tetragonal NiAu2 intermetallic (No. 139) by EAM (force field) → bulk modulus 154 GPa
CdHgS2 (Pna21), (100) surface, 14.3 Å film by sX-LDA → electron affinity 4.89 eV
hexagonal ZrCuAl intermetallic (No. 187), (11-20) slab, 6.3 Å film by GGA-PBEsol → density of states within about 0.4 eV of the Fermi level 0.898 states/eV per atom
orthorhombic La3NbO7 (lanthanum niobium oxide) (No. 63), neutral vacancy on the Nb sublattice, 44-atom cell, from the pure elements by GGA-PBEsol → formation energy 17.10 eV